Calculated properties

Compound, Space group, Case, Functional, Remark, Result
RuAl (ruthenium monoaluminide), Pm-3m, "surface step running in the [010] direction on the (100) facet with aluminum termination, unreconstructed, one layer high, from the vicinal (501) surface with terraces 14.9 Å wide, second lowest-energy edge termination in PBEsol at midway chemical potentials, whose least coordinated atom is Al with 8 neighbours, with 0.5 fewer Al atoms per period than the crystal and its terraces would have", DFT-PBEsol, -, "step relaxation energy per period (unrelaxed minus relaxed) -224 meV; number of missing neighbors within 3.09 Å per step period, in excess of those of the terraces 2; periodicity L along the step direction 2.98 Å; step height 2.98 Å"
surface reaction AlH(CH3)2I* → Al(CH3)2I* + H* on the Al-terminated γ-TiAl(110) surface, -, -, RPBE//rev-vdW-DF2, an adsorbate has partly split; a reactant or product has no intact minimum, "forward barrier Ea,fwd, referenced to the adsorbed reactant 0.00 eV"
AlAs (aluminium arsenide), -, "O incorporated on the As sublattice, in the q = -1 charge state", DFT-r2SCAN, -, average Bader charge of 2 Al atoms 1.8 Å from the defect center 2.12 e; Bader charge of one Al atom 2.0 Å from the defect center 1.66 e; Bader charge of one Al atom 3.1 Å from the defect center 1.26 e; mean Bader charge on the 2 As atoms in the lower-valued of 2 groups at 3.4 Å from the defect centre -2.00 e; Bader charge of one As atom 3.4 Å from the defect center (higher value of the 2 types at that distance) -1.88 e; average Bader charge of 2 As atoms 3.7 Å from the defect center -1.99 e
CH2NH2* → CH2* + NH2* on the Si-terminated TiSi(210) surface (b < c < a), -, -, rev-vdW-DF2, -, C-N separation at the saddle point for the dissociating bond 2.12 Å; TS imaginary mode frequency with a frozen slab (absolute value) 338 cm⁻¹; Bader charge on the adsorbate in the transition state (net) -1.13 e; ΔZPE‡ (forward) -0.15 eV
vapor-phase elimination of atomic F from MoF2Cl4 to give MoFCl4, -, -, r2SCAN-D4//ωB97X-D3(BJ), not checked against measurements, energy required to break the bond at T = 0 K 3.35 eV
Al3Sc (scandium trialuminide), Pm-3m, "(1 0 0)-oriented surface, outer planes as cut: AlSc/Al2/AlSc/Al2 at depths of 0.0/2.0/4.1/6.1 Å", optB88-vdW//rev-vdW-DF2, not checked against measurements, vacuum work function 3.90 eV
amorphous Si3N4 with 4.3 NH2 and 4.3 NH per nm², -, "reaction N-H* + Hf(NMe2)4 → N-Hf(NMe2)3* + HNMe2 (Hf(NMe2)4 = tetrakis(dimethylamido)hafnium) at a full inhibitor layer of acetic acid (bound by AcOH + NH2* → C2H3O2* + NH3; 4.3 per nm²), less one molecule per cell,, 1.16 nm² cell, gas at 10 Pa", transition-state theory on r2SCAN+rVV10, not checked against measurements; its edge-sharing tetrahedra may be unusually reactive; one patch of a glass that a learned potential made; the slab has a lower form; with estimated vibrations, Arrhenius Ea of the reaction from the adsorbed state at 250 °C 1.20 eV; log10 of the pre-exponential factor for the reaction from the adsorbed state in s⁻¹ at 250 °C 13.1; decadic logarithm of the rate coefficient in s⁻¹ for reaction out of the adsorbed state at 250 °C 1.6; common logarithm of the rate coefficient for the reverse process (per second) at 250 °C 4.8; log10 of the probability of reaction per gas-surface collision at 250 °C -9.6
GaN (gallium mononitride), -, "Na interstitial, under the most favourable growth conditions for the dopant, Δμ_Na = -0.15 eV relative to the elemental phase", r2SCAN with HSE06 band edges, a lower state may be missing; not checked against measurements, defect formation energy at the valence band maximum (q = +1) 1.39 eV; defect formation energy E^f for a mid-gap Fermi level 3.00 eV
*CCCC(C)O → *CCCCC + *O on theta-CuAl2(001) (Al-terminated), -, -, rev-vdW-DF2, this method missed its lab check; the surface itself rearranges, "forward barrier Ea,fwd, referenced to the adsorbed reactant 0.68 eV"
gas-phase dissociation C6H5Cl⁺ → Ph⁺ + Cl, -, parent molecule: chlorobenzene, ωB97M-V//ωB97X-D3(BJ), not checked against measurements, dissociation energy at 0 K 3.39 eV
2H-MoSe2, P63/mmc, Ga on Mo's site, r2SCAN+rVV10 with HSE06 band edges, this method missed its lab check, ε(−1/0) − Ev 0.54 eV; Ec − ε(−1/0) 0.86 eV; ε(−2/−1) − Ev 0.97 eV; Ec − ε(−2/−1) 0.42 eV
the reaction Co(acac)3* → Co(CH3C(O)CHC(CH2)O)(acac)2* + H* on Si-terminated CoSi2(111), -, acac: acetylacetonate, rev-vdW-DF2, this method puts whole depositions too far uphill, reaction energy for separately adsorbed reactants and products -0.97 eV
bare W(110), -, "reaction C4H11OSi* + H2O → SiMe3(OMe) + OH* at a full inhibitor layer of methoxytrimethylsilane (bound by SiMe3(OMe) → SiC4H11O* + ½ H2; 2.7 per nm²), 1.48 nm² cell, gas at 10 Pa", transition-state theory on optB88-vdW//r2SCAN+rVV10, r2SCAN+rVV10 missed its lab check on layers' densities and losses; some of the layer's molecules broke further as it was packed, Arrhenius Ea of the reaction from the adsorbed state at 250 °C 0.46 eV; decadic logarithm of the rate coefficient in s⁻¹ for reaction out of the adsorbed state at 250 °C 6.7; common logarithm of the rate coefficient for the reverse process (per second) at 250 °C 1.3; log10 of the probability of reaction per gas-surface collision at 250 °C -6.9
monoclinic ZrO2, P21/c, "C on O's site, in its lowest form at each charge", DFT-HSE06, the supercell may bias an open shell's anisotropy; not checked against measurements, "change in formation energy per unit tensile biaxial strain in the (001) plane for charge state +3 with the Fermi level at the valence band maximum -17 meV/%; strain sensitivity of the charged-state formation energy at the VBM, q = +3, uniaxial tensile stress along [100], signed per unit tensile strain 58 meV/%"
bare Ru(0001) surface, -, "reaction TiCl3* → TiCl2* + Cl* (further dissociation; following TiCl4 → TiCl3* + Cl*; the grafted Ti is bonded to three Ru of the surface), 1.01 nm² surface cell", r2SCAN+rVV10, not checked against measurements, "reaction energy, E(products) − E(reactants) -0.45 eV; ΔEr to the product at the lowest-energy site found -0.56 eV"
InGaZnO4 in the amorphous phase, -, "O atom (bonded to 2 In and 2 Zn; 2.77 Å from the defect) at interstitial H (charge -1; as H on metal; nearest metals In at 1.8 Å, In at 2.0 Å, Ga at 2.7 Å, Zn at 2.7 Å and Zn at 3.0 Å)", DFT-r2SCAN, "such values missed their lab check; a learned potential made the glass; usually not the lowest form at this charge; includes a lasting rearrangement of the glass; the sign means little, as η is near 1", oxygen-17 quadrupolar coupling C_Q -3.49 MHz; electric field gradient asymmetry parameter 1
amorphous WO3 with 4.1 OH per nm² (a model of tungsten's native oxide), -, "reaction [C4H12NSi]H* + MoO2Cl2 → [C4H12NSi]MoO2Cl* + HCl at a full inhibitor layer of bis(dimethylamino)dimethylsilane (bound by SiMe2(NMe2)2 + 2 H* → SiC4H13N* + C2H7N; 2.0 per nm²), 1.46 nm² cell", ωB97M-V//r2SCAN+rVV10, "not checked against measurements; from a constrained structure, not a true saddle; one patch of a glass that a learned potential made; other bonds change too; the reference layer relaxed to a lower form", ETS relative to the separated reactants 0.18 eV; activation barrier from the adsorbed state 1.10 eV
B-Ta2O5, C2/c, "Cl on O's site, on the 4e site with 2 Ta neighbours at a mean 1.91 Å", DFT-HSE06, -, dNN(Cl–Ta) at q = +1 2.44 Å; off-center displacement of Cl (charge state +1) 0.52 Å; dNN(Cl–Ta) at q = 0 2.40 Å; off-center displacement of Cl (charge state 0) 0.57 Å
gaseous FeI2(CO)3⁻, -, "doublet, anion of: tricarbonyldiiodoiron", ωB97X-D3(BJ), -, largest angle subtended at Fe by C and I 119 °; I-Fe-I bond angle 123 °
amorphous TiO2 with 4.1 OH per nm², -, "tricarbonyl(trimethylenemethane)ruthenium adsorbed on a full inhibitor layer of pyridine (bound by pyridine + H* → C5H6N*; 1.4 per nm²), 1.46 nm² cell", ωB97M-V//r2SCAN+rVV10, not checked against measurements; one patch of a glass that a learned potential made; the reference layer relaxed to a lower form, molecular adsorption energy (negative if bound) -0.79 eV
Mo((CH3)3CN)2(N(CH3)2)2 adsorbed on Mo(110) precovered with 4.6 H per nm², -, surface cell area 1.75 nm², r2SCAN+rVV10//rev-vdW-DF2, the same calculation in rev-vdW-DF2 missed its lab check on clean surfaces, "chemisorption or physisorption energy (negative if bound) -5.23 eV; E_ads − E_ads(clean surface), positive if weaker 0.04 eV"
ZrSiO4 (zirconium(IV) silicate), I4_1/amd, "La incorporated on the Zr sublattice, charge-state-specific ground-state geometry", DFT-HSE06, not checked against measurements, relaxation volume in charge state 0 18.3 Å3
an isolated pair of neutral He and Ca atoms, -, "lowest electronic state found, relative to the separate atoms", scalar-relativistic CCSD(T), not checked against measurements, pair potential V(r) at r = 1.2 Å 9.133 eV; pair potential V(r) at r = 1.3 Å 6.342 eV; pair potential V(r) at r = 1.4 Å 4.421 eV; pair potential V(r) at r = 1.5 Å 3.117 eV; pair potential V(r) at r = 1.6 Å 2.241 eV; pair potential V(r) at r = 1.8 Å 1.261 eV
hydroxylated α-Al2O3(0001) termination with 15.3 μ-OH/nm², -, "N atom (in C9H17N2Zr; bonded to 2 C and Zr; one of 2 alike) of the adsorbed product of the step O-H* + ZrCp(NMe2)3 → O-Zr(C5H5)(NMe2)2* + HNMe2, adsorption density 0.73 nm⁻²", HSE06 ΔSCF on r2SCAN+rVV10 geometries, "its lab check passed, but had no case like this; the product may have lower forms", "N 1s core-level binding energy (CLBE, from the surface's pre-adsorption vacuum level, aligned to one measured peak) 401.22 eV"
ordered Hf0.5Zr0.5O2, Pc, "defect pair of Y incorporated on the Zr sublattice and the H interstitial, polar orthorhombic phase, Hf and Zr in alternate (001) planes, charge 0, C1 symmetry, local vibrational mode: the highest of 3, mainly a stretch of O-H", HSE06 at r2SCAN's lattice, -, harmonic vibrational frequency 3652 cm⁻¹
Pt3Ti, Pm-3m, coherent twin boundary on (111), DFT-r2SCAN, rough, dilatation normal to the fault plane 0.01 Å
isolated neutral Ne–Ge atom pair, -, "lowest-energy electronic solution found, head-on encounter, energy as ECM", scalar-relativistic PBE0, not checked against measurements, classical turning point at 1000 eV 0.4294 Å; classical turning point at 3000 eV 0.2818 Å
an isolated pair of neutral K and Bi atoms, -, "lowest electronic state found, head-on collision, by centre-of-mass energy", scalar-relativistic r2SCAN, not checked against measurements, classical turning point at 300 eV 0.900 Å; classical turning point at 1000 eV 0.644 Å; classical turning point at 3000 eV 0.4507 Å
monoclinic Hf0.5Zr0.5O2 of space group P21/c doped with Nb at a 6.25% cation-site fraction and N at a 3.12% anion-site fraction, -, "fully relaxed Hf15Zr15Nb2O62N2 supercell, one special quasi-random structure", r2SCAN+rVV10, -, unit-cell angle β 99.3 °; volume per cation 34.58 Å3
proton bound to O at the 180° domain wall on (100) in tetragonal BaTiO3, -, "a and b locked to those of SrTiO3, defect with q = +1 at (0, 0.5, 0.5) (non-polar parent cell, fractional), A_wall = 65 Å² per defect, flat-wall switching path", r2SCAN on r2SCAN+rVV10 geometries, not checked against measurements, "domain-wall motion barrier without the defect, for the same wall area 0.312 eV"
a 3-atom Pt cluster on bare TaC(100), -, "lowest form found, unreacted with the surface", RPBE, the same calculation in r2SCAN+rVV10 missed its lab check, "energy gain per atom on clustering of isolated adatoms (positive if clustering is favourable) 0.34 eV; single-atom removal energy, referenced to an isolated adatom on the surface 0.52 eV; energy per atom relative to the bulk metal 0.34 eV; per-atom atomization energy of the supported cluster, to free atoms and the bare surface 4.49 eV"
WSi2 (tungsten silicide), I4/mmm, "freestanding (110) thin film (t = 1.36 nm), conduction along [1-1-1] at 300 K, 6 atomic planes thick", PBEsol on rescaled r2SCAN geometries, not checked against measurements, ballistic conductance per unit width 8.34 G₀/nm; Sharvin conductance per unit area 0.474 ×10¹⁵ S/m²; (G_bal/A)/(G_bal/A)_bulk 2.83; ratio of electrical conductivity to that of the bulk for a common constant relaxation time 1.31